First-principles data

compound  space group  system  theory  remark  result
La2O2Cl5  Cmmm  -  LDA+U  -  density of states within about 0.2 eV of the Fermi level 0.245 states/eV per atom
NiSrSeO6  P312  -  MACE-MPA-0+D3(BJ) (machine-learned potential)  -  lowest optical phonon at the zone centre (negative if imaginary) 112.0 cm⁻¹
V2NiCoSb4  P-3m1  +1.5% biaxial strain in the (0001) plane  HSE06 hybrid DFT  -  calculated band gap 0.00 eV
SnCd4Se5  I4/mmm  +0.75% uniaxial strain along [110]  PET-OMat-S (machine-learned potential)  -  energy relative to the unstrained cell 0.375 meV/atom; uniaxial stress, positive in tension 0.628 GPa
Mo2VSi3C6  P3m1  +2% uniaxial strain along [1-100]  DFT (PBEsol)  -  calculated band gap 0.00 eV
PbIrTe4  P2/m  -  rVV10  -  lowest optical phonon at the zone centre (negative if imaginary) 48.00 cm⁻¹
BiCsS2  R3m  -  PET-OMat-S (machine-learned potential)  -  bulk modulus 35 GPa
Sb2Se2Te  R-3m  +2% uniaxial strain along [0001]  DFT-LDA  doubtful: the gap is so narrow that the bands may be crossed or inverted  calculated smallest direct gap 0.074 eV
LuYO3  Pnma  -1.5% biaxial strain in the (100) plane  r2SCAN meta-GGA  -  longest distance from Lu to its first shell of neighbours 2.235 Å; strain normal to the (100) plane 1.014 %
Pt6Mn5Cu  C2/m  -  MACE-MPA-0 (machine-learned potential)  not the ground state  volume 15.0 Å³ per atom
ReUB3  P63/mmc  +3.6% biaxial strain in the (0001) plane  DFT (PBEsol)  -  density of states within about 0.2 eV of the Fermi level 0.823 states/eV per atom; energy relative to the unstrained cell 55.88 meV/atom; mean in-plane stress, positive in tension 20.89 GPa
Ba2FePtN  P4/mmm  at 4 GPa  PBEsol+DMFT  -  largest lasting moment of a d shell in the paramagnet 2.806 μB; largest instantaneous moment of a d shell 2.953 μB